When Sn dopant on the Si sublattice at the C-core Lomer dislocation (pure edge) in SiC [F-43m, cubic] (Burgers vector 1/2⟨110⟩, line along ⟨110⟩, glide plane (001), core structure: 5/7 ring, one defect per 12.3 Å of line) is calculated with HSE06 on r²SCAN geometries (remark: the same calculation in r2SCAN missed its lab check in Si; the crystal between the cell's cores is strongly sheared), the segregation energy to the dislocation with E<sub>F</sub> at VBM + 0.34 eV, sign chosen so that positive means attraction is 1.96 eV and the segregation energy to the dislocation with E<sub>F</sub> at VBM + 2.18 eV, sign chosen so that positive means attraction is 1.96 eV. When Ni-on-Ga substitution at the As-core perfect 60° dislocation of GaAs (gallium arsenide) [F-43m, cubic] (Burgers vector 1/2⟨110⟩, line along ⟨110⟩, glide plane (111), core structure: glide set, with a 5/7 ring and a single period, one defect per 16.0 Å of line) is calculated with dielectric-dependent r²SCAN hybrid on r²SCAN geometries (remark: the same calculation in r2SCAN missed its lab check in Si; includes the potential of a charged line, which depends on the cell), the defect–dislocation interaction energy at defect charge q = -1, with attraction counted as positive is 0.43 eV.